Simulation summary

Task: estimate the GGA-PBE result for FeSi-type CoSi(001) surface (d_slab = 4.4 Å).
Answer: work function φ 4.62 eV
Experiment gives CoSi (P213) a work function of 4.87 eV (polycrystal).

Q: What does DFT-LDA give for GaInSe2 (space group P3m1, trigonal) (remark: doubtful: it includes the strain energy of another functional's geometry)?
A: The enthalpy of formation is -0.50 eV atom⁻¹.

Q: What does SevenNet-0 (machine-learned potential) give for HfOS (space group P213)?
A: The atomic volume is 15.4 Å3/atom.

Task: estimate the DFT-LDA result for a neutral Se-on-Te antisite in Hf2Se3Te (space group P3m1, trigonal) (24-atom supercell).
Answer: average DOS within approximately ±0.4 eV of the Fermi level 0.158 states/eV per atom